compound, case, theory, length of the new aluminum–bromine bond in the reaction product [Å]
adsorbate-free α-Al₂O₃(0001), "etch step *Al + *OH + HBr(g) → *Al-Br + H2O(g) (HBr turning OH into H2O; once the site has reacted with 1 HBr), 1.37 nm² surface cell", r2SCAN+rVV10, 2.28